First-principles data

Compound	Case	Theory	Remark	Result
H2 adsorbed on Si-terminated tetragonal WSi2(112) precovered with 12.1 Si per nm²	1.24 nm² cell	rev-vdW-DF2	this method missed its lab check on clean surfaces	E<sub>ad</sub> (negative = bound) -0.07 eV; ΔE<sub>ads</sub> relative to the clean surface (positive = weaker adsorption) -0.01 eV
Si2H6 adsorbed on Si-terminated tetragonal MoSi2(112) precovered with 3.6 (Cp) per nm²	1.65 nm² cell	optB88-vdW//rev-vdW-DF2	the same calculation in rev-vdW-DF2 missed its lab check on clean surfaces; the search may have missed a lower arrangement of the layer	E<sub>ad</sub> (negative = bound) -0.44 eV
adsorbed Zn(C<sub>2</sub>H<sub>5</sub>)<sub>2</sub> on Me-amd-precovered (2.5 nm⁻²) Rh(111)	1.57 nm² cell, Me-amd: N,N'-dimethylacetamidinate	r2SCAN+rVV10//rev-vdW-DF2	the same calculation in rev-vdW-DF2 missed its lab check on clean surfaces; it may split as it lands; the slab's lower magnetic state isn't used	E<sub>ad</sub> (negative = bound) -1.32 eV
H2O2 adsorbed on Co(0001)	-	r2SCAN+rVV10//rev-vdW-DF2	the same calculation in rev-vdW-DF2 missed its lab check; some starts fell apart, so it may be short-lived	E<sub>ad</sub> (negative = bound) -0.68 eV; formation energy relative to H<sub>2</sub>O(g) and H<sub>2</sub>(g) 2.95 eV
GeH4 adsorbed on fluorinated bixbyite Y2O3(111), with 3.1 bridging F per nm²	coverage 0.52 per nm², intact	ωB97M-V//r2SCAN+rVV10	not checked against measurements	energy of adsorption, negative when adsorption is favorable -0.48 eV
O2 adsorbed on Ru(0001) precovered with 5.9 Cl per nm²	1.02 nm² cell	rev-vdW-DF2	this method missed its lab check on clean surfaces	E<sub>ad</sub> (negative = bound) -1.80 eV
Mo((CH3)3CN)2Cl2 adsorbed on Mo(110) precovered with 9.1 CO per nm²	supercell area of 1.75 nm²	rev-vdW-DF2	this method missed its lab check on clean surfaces; the surface itself rearranges; the layer rearranges into a higher form than its reference, and a lower one may exist; it may split as it lands; a ligand has nearly left the adsorbed molecule	E<sub>ad</sub> (negative = bound) -2.47 eV
ZrF<sub>3</sub> on Al-terminated ZrAl<sub>3</sub>(110) with the ZrAl₃-type (D0₂₃) structure	-	RPBE//rev-vdW-DF2	the same calculation in rev-vdW-DF2 missed its lab check	E<sub>ad</sub> (negative = bound) -1.93 eV; formation energy, ΔE<sub>form</sub>, using solid Zr, HF gas and H<sub>2</sub> gas as references -5.40 eV
NH<sub>3</sub> adsorbed on Ir(211) already carrying 12.8 F adatoms per square nanometre	supercell area of 1.09 nm²	optB88-vdW//rev-vdW-DF2	the same calculation in rev-vdW-DF2 missed its lab check on clean surfaces; the layer rearranges into a higher form than its reference, and a lower one may exist	E<sub>ad</sub> (negative = bound) -2.19 eV; ΔE<sub>ads</sub> relative to the clean surface (positive = weaker adsorption) -0.76 eV
Hf(NEtMe)4 adsorbed on GaN(0001), with OH on three in four of the top Ga atoms and H2O on the rest	molecularly adsorbed at 0.95 per nm²	HSE06-D3//r2SCAN+rVV10	not checked against measurements; the slab has an unscreened polarization field; the surface is metastable, as it has a lower form	energy of adsorption, negative when adsorption is favorable -0.88 eV
C<sub>2</sub>H<sub>4</sub> adsorbed on bare θ-TaN(0001), ending in Ta	molecularly adsorbed at 1.12 per nm²	rev-vdW-DF2	the same calculation in r2SCAN+rVV10 missed its lab check; the surface is metastable, as it has a lower form	energy of adsorption, negative when adsorption is favorable -2.50 eV
H<sub>2</sub>O adsorbed on the Hf/N termination of HfN(100)	-	r2SCAN+rVV10//rev-vdW-DF2	the same calculation in rev-vdW-DF2 missed its lab check	E<sub>ad</sub> (negative = bound) -0.90 eV
AlF<sub>3</sub>(ads) on Pt(111)	-	optB88-vdW//rev-vdW-DF2	the same calculation in rev-vdW-DF2 missed its lab check	E<sub>ad</sub> (negative = bound) -1.07 eV; formation energy, ΔE<sub>form</sub>, using solid Al, HF gas and H<sub>2</sub> gas as references -5.14 eV
CoCp2 adsorbed on Ge(100)-(2×1), with one Cl on each dimer atom	molecularly adsorbed at 0.78 per nm²	RPBE-D3//r2SCAN+rVV10	not checked against measurements; the gap nearly closes, so it's sensitive to the cell and method	energy of adsorption, negative when adsorption is favorable -1.14 eV
SiH3(NMe2) adsorbed on bare WC(0001), ending in W	molecularly adsorbed at 1.14 per nm²	vdW-DF2	the same calculation in r2SCAN+rVV10 missed its lab check	energy of adsorption, negative when adsorption is favorable -2.11 eV
SiMe3(NHSiMe3) adsorbed on fluorinated rutile SnO2(110), with 4.7 terminal F and 4.7 bridging F per nm²	molecularly adsorbed at 0.78 per nm²	rev-vdW-DF2//r2SCAN+rVV10	not checked against measurements; the gap nearly closes, so it's sensitive to the cell and method; depends on the slab's thickness	energy of adsorption, negative when adsorption is favorable -1.17 eV